First-principles data

With MACE-MPA-0 (machine-learned potential), we obtain for LuCdPO [R-3m] a C44 of 48.85 GPa, a Poisson's ratio ν_H in the Hill approximation of 0.333, an isotropic aggregate V_P of 4.669 km/s, a transverse wave speed c_T in a polycrystalline solid of 2.337 km/s and a Debye temperature from elastic constants of 298.8 K.
With hybrid DFT (HSE06), we obtain for MnAgZnIn [P4mm, no. 99] a formation enthalpy of -0.02 eV atom⁻¹.
With DFT (r2SCAN), we obtain for CaLiAuAl [Cmc21] (on the lattice of CaMgAuAl) an electron-phonon mass enhancement parameter λ of 0.349 and an electronic mean free path ℓ at 300 K of 8.015 nm.
Calculations on COSe [R3m, no. 160] (with the lattice vectors of COS) with optPBE-vdW yield a lowest zone-center optical phonon frequency (negative if imaginary) of 99.49 cm^-1.
Calculations on VTe4 [P4/mcc, no. 124] with DFT-PBEsol (remark: without LO-TO splitting) yield a top zone-centre optical mode of 252 cm^-1.
With HISS, we obtain for YSc3C2Se2 [P3m1] (on the lattice of YSc3C2S2) (remark: doubtful) a calculated energy band gap of 0.29 eV.
With DFT-PBEsol, we obtain for SrFe2Sb2 [P-3m1, no. 164] a magnetic moment of 0.96 μB per atom.
With DFT (LDA), we obtain for CuAlBr4 [I-4] (on the lattice of CuAlCl4) (remark: without LO-TO splitting) a top zone-centre optical mode of 417 cm^-1.
With DFT (r2SCAN), we obtain for MgHfCu2Ga2 [P-3m1, no. 164] a ρ × λ parallel to the c axis of 12.70 10⁻¹⁶ Ω m².
Calculations on ZrTiPt2Si2 [P-4m2, no. 115] with PBEsol+DMFT yield a long-time d-shell moment in the paramagnet (maximum over sites) of 0.017 Bohr magnetons and a maximum short-time (τ = 0) d-shell moment of 1.565 Bohr magnetons.
Calculations on TiV4W [F-43m, no. 216] ((001)-plane biaxial strain: -2%) with hybrid DFT (HSE06) yield a DOS near E_F (about ±0.2 eV) of 1.071 states/eV per atom, a strain energy E_s of 7.790 meV/atom and an average in-plane stress (tensile positive) of -5.631 GPa.
With MS2, we obtain for LaYP2 [P4/mmm] (remark: doubtful: it includes the strain energy of another functional's geometry) an alloy formation enthalpy from the Fm-3m parent compounds LaP and YP of 49.85 meV/atom.
Calculations on EuCo2Ge2 [I4/mmm, no. 139] with DFT (r2SCAN) (remark: without LO-TO splitting) yield a top zone-centre optical mode of 293 cm^-1.
Calculations on Ta2WRu2 [I4mm, no. 107] with mBEEF (remark: doubtful: it includes the strain energy of another functional's geometry) yield a formation enthalpy of -0.10 eV atom⁻¹.
With DFT-PBEsol, we obtain for Mg3GeTe4 [I-42m, no. 121] an ε(0) of 10.7.
Calculations on SrCaS2 [R-3m, no. 166] with vdW-DF-cx yield a formation enthalpy of -2.44 eV atom⁻¹.